| crystal | symmetry | system | functional | ΔEf [eV] |
|---|---|---|---|---|
| mikasaite (Fe2S3O12) | - | neutral oxygen-site vacancy (V_O), O-rich | r²SCAN+rVV10 | 2.8 |
| SrSn | Cmcm | neutral Sr vacancy, Sr-rich | DFT-r2SCAN | 2.1 |
| SiTeO5 | No. 15 | neutral oxygen-site vacancy (V_O), O-rich | DFT-r2SCAN | 2.7 |
| ZnAl2O4 spinel | Fd-3m | neutral O vacancy, O-rich | DFT-r2SCAN | 6.3 |
| V3Sc2Na3O12 garnet | - | neutral oxygen-site vacancy (v_O), O-rich | DFT-r2SCAN | 5.6 |
| V2SiS4 | No. 62 | neutral vanadium-site vacancy (v_V), V-rich | r²SCAN+rVV10 | 2.4 |
| bismuth ruthenium oxide Bi5Ru2O12 | No. 12 | neutral bismuth-site vacancy (V_Bi), Bi-rich | DFT-r2SCAN | 3.9 |
| Li9W11N20 | C2/m | neutral N vacancy, N-rich | DFT-r2SCAN | 1.2 |
| KNiH9C2O10 | No. 2 | neutral oxygen-site vacancy (V_O), O-rich | r²SCAN+U | 3.4 |
| W7Ca8TeO32 | No. 81 | neutral oxygen-site vacancy (V_O), O-rich | DFT-r2SCAN | 1.3 |
| Cu-Au compound CuAu4 | No. 166 | neutral copper-site vacancy (V_Cu), Cu-rich | DFT-r2SCAN | 0.6 |
| Pr2PdSnO7 | Imma | neutral O vacancy, O-rich | DFT-r2SCAN | 2.2 |
| lanthanum copper aluminum oxide La3CuAl2O9 | No. 165 | neutral oxygen-site vacancy (V_O), O-rich | DFT-r2SCAN | 2.1 |
| Mg-Rh-Ga compound MgRh2Ga | No. 194 | neutral gallium-site vacancy (V_Ga), Ga-rich | DFT-r2SCAN | 2.9 |
| τ-MnAl | P4/mmm | neutral Mn vacancy, Mn-rich | DFT-r2SCAN | 1.6 |
| ordered Hg0.25Zn0.75P2 | No. 7 | neutral zinc-site vacancy (V_Zn), Zn-rich | DFT-r2SCAN | 2.5 |
| sodium copper sulfide NaCuS2 | No. 12 | neutral copper-site vacancy (V_Cu), Cu-rich | DFT-r2SCAN | 0.7 |
| FeTi2O5 | Cmcm | neutral Fe vacancy, Fe-rich | r²SCAN+U | 1.9 |
| lanthanum tantalum oxide LaTa2O6 | No. 155 | neutral oxygen-site vacancy (V_O), O-rich | DFT-r2SCAN | 6.6 |
| ReMo2Ti2ScCu12Cs6Te8Se12S4 | No. 6 | neutral copper-site vacancy (V_Cu), Cu-rich | DFT-r2SCAN | 0.7 |
| Fe-Ni-Pt compound Fe4Ni3Pt2 | No. 139 | neutral nickel-site vacancy (V_Ni), Ni-rich | DFT-r2SCAN | 1.8 |
| potassium barium gold sulfide KBa4AuS4 | No. 139 | neutral sulfur-site vacancy (V_S), S-rich | DFT-r2SCAN | 4.7 |
| Na3Ca2NbO6 | Fddd | neutral Nb vacancy, Nb-rich | DFT-PBEsol | 15.6 |
| ZrTeO5 | No. 14 | neutral oxygen-site vacancy (V_O), O-rich | DFT-r2SCAN | 1.4 |